Simulation summary

| crystal | space group | system | functional | result | measured |
|---|---|---|---|---|---|
| NaLaSe2 | R-3m, No. 166 | calculated at 300 K | r²SCAN+rVV10 | lattice thermal conductivity κ_L in the a direction 4.3 W/mK; κ_lat (b axis) 4.3 W/mK; LTC along the c-axis 1.6 W/mK | - |
| HfPN3 | C2/c, No. 15 | calculated at 600 K | r2SCAN | lattice thermal conductivity κ_L in the a direction 3.8 W/mK; κ_lat (b axis) 3.3 W/mK; LTC along the c-axis 5.8 W/mK | - |
| Cu2CdSiSe2S2 | C2, No. 5 | calculated at 300 K | r2SCAN | phonon thermal conductivity (κ_ph) 3.2 W/mK; κ_L (isotopically pure) 3.3 W/mK; lattice thermal conductivity including grain-boundary scattering (100 nm grains) 1.5 W/mK; lattice contribution to the thermal diffusivity 1.8 mm²/s; constant-volume volumetric heat capacity ρc_v 1.83 MJ/(m³ K); anharmonic phonon line width in % of frequency (heat-capacity-weighted average) 3.4 | - |
| Sc2AlMoO6 | R3 | at 300 K | r²SCAN+U | lattice thermal conductivity κ_L in the a direction 13 W/mK; κ_lat (b axis) 13 W/mK; LTC along the c-axis 13 W/mK | - |
| TbAsO4 | I41/amd | at 600 K | r2SCAN | lattice thermal conductivity κ_L in the a direction 5.0 W/mK; κ_lat (b axis) 5.0 W/mK; LTC along the c-axis 6.4 W/mK | - |
| 6H-SiC | P63mc | at 300 K | r2SCAN | phonon thermal conductivity (κ_ph) 370 W/mK; κ_L (isotopically pure) 420 W/mK; lattice thermal conductivity including grain-boundary scattering (100 nm grains) 86 W/mK; lattice contribution to the thermal diffusivity 170 mm²/s; constant-volume volumetric heat capacity ρc_v 2.14 MJ/(m³ K); anharmonic phonon line width in % of frequency (heat-capacity-weighted average) 0.13 | thermal conductivity 5 W/(cm K), or 500 W/(m K) (6H) |
| BaRhF5 | P212121, No. 19 | calculated at 300 K | r2SCAN | phonon thermal conductivity (κ_ph) 1.3 W/mK; κ_L (isotopically pure) 1.3 W/mK; lattice thermal conductivity including grain-boundary scattering (100 nm grains) 1.2 W/mK; lattice contribution to the thermal diffusivity 0.54 mm²/s; constant-volume volumetric heat capacity ρc_v 2.47 MJ/(m³ K); anharmonic phonon line width in % of frequency (heat-capacity-weighted average) 3.4 | - |
| Li2CdZrF8 | I-4 | at 300 K | r2SCAN | phonon thermal conductivity (κ_ph) 3.0 W/mK; κ_L (isotopically pure) 3.1 W/mK; lattice thermal conductivity including grain-boundary scattering (100 nm grains) 2.4 W/mK; lattice contribution to the thermal diffusivity 1.0 mm²/s; constant-volume volumetric heat capacity ρc_v 3.03 MJ/(m³ K); anharmonic phonon line width in % of frequency (heat-capacity-weighted average) 3.5 | - |
| KAuSe2 | P4/mbm, No. 127 | calculated at 600 K | r²SCAN+rVV10 | phonon thermal conductivity (κ_ph) 1.4 W/mK; κ_L (isotopically pure) 1.4 W/mK; lattice thermal conductivity including grain-boundary scattering (100 nm grains) 1.2 W/mK; lattice contribution to the thermal diffusivity 0.94 mm²/s; constant-volume volumetric heat capacity ρc_v 1.53 MJ/(m³ K); anharmonic phonon line width in % of frequency (heat-capacity-weighted average) 6.2 | - |
| ordered GeTe0.5Se0.5 | R3m, No. 160 | calculated at 600 K | r²SCAN+rVV10 | phonon thermal conductivity (κ_ph) 1.4 W/mK; κ_L (isotopically pure) 1.4 W/mK; lattice thermal conductivity including grain-boundary scattering (100 nm grains) 1.2 W/mK; lattice contribution to the thermal diffusivity 0.89 mm²/s; constant-volume volumetric heat capacity ρc_v 1.53 MJ/(m³ K); anharmonic phonon line width in % of frequency (heat-capacity-weighted average) 4.2 | - |
| Ca2MgWO6 | P21/c, No. 14 | calculated at 600 K | r2SCAN | phonon thermal conductivity (κ_ph) 2.8 W/mK; κ_L (isotopically pure) 2.8 W/mK; lattice thermal conductivity including grain-boundary scattering (100 nm grains) 2.4 W/mK; lattice contribution to the thermal diffusivity 0.83 mm²/s; constant-volume volumetric heat capacity ρc_v 3.32 MJ/(m³ K); anharmonic phonon line width in % of frequency (heat-capacity-weighted average) 5.0 | - |
| Gd2OS2 | P21/c, No. 14 | calculated at 600 K | r2SCAN | phonon thermal conductivity (κ_ph) 1.9 W/mK; κ_L (isotopically pure) 1.9 W/mK; lattice thermal conductivity including grain-boundary scattering (100 nm grains) 1.5 W/mK; lattice contribution to the thermal diffusivity 0.92 mm²/s; constant-volume volumetric heat capacity ρc_v 2.01 MJ/(m³ K); anharmonic phonon line width in % of frequency (heat-capacity-weighted average) 3.6 | - |
| HgGa4As4S | R3m, No. 160 | calculated at 600 K | r2SCAN | phonon thermal conductivity (κ_ph) 2.7 W/mK; κ_L (isotopically pure) 2.7 W/mK; lattice thermal conductivity including grain-boundary scattering (100 nm grains) 2.3 W/mK; lattice contribution to the thermal diffusivity 1.5 mm²/s; constant-volume volumetric heat capacity ρc_v 1.75 MJ/(m³ K); anharmonic phonon line width in % of frequency (heat-capacity-weighted average) 3.7 | - |
| beta-CdUO4 | - | calculated at 300 K | r2SCAN | lattice thermal conductivity κ_L in the a direction 8.4 W/mK; κ_lat (b axis) 6.0 W/mK; LTC along the c-axis 13 W/mK | - |
| Ca3P4 | Fdd2 | at 600 K | r2SCAN | phonon thermal conductivity (κ_ph) 1.8 W/mK; κ_L (isotopically pure) 1.8 W/mK; lattice thermal conductivity including grain-boundary scattering (100 nm grains) 1.5 W/mK; lattice contribution to the thermal diffusivity 1.0 mm²/s; constant-volume volumetric heat capacity ρc_v 1.81 MJ/(m³ K); anharmonic phonon line width in % of frequency (heat-capacity-weighted average) 4.3 | - |
| I-Cu2WSe4 | - | calculated at 300 K | r²SCAN+rVV10 | phonon thermal conductivity (κ_ph) 4.6 W/mK; κ_L (isotopically pure) 4.7 W/mK; lattice thermal conductivity including grain-boundary scattering (100 nm grains) 3.0 W/mK; lattice contribution to the thermal diffusivity 2.8 mm²/s; constant-volume volumetric heat capacity ρc_v 1.66 MJ/(m³ K); anharmonic phonon line width in % of frequency (heat-capacity-weighted average) 1.1 | - |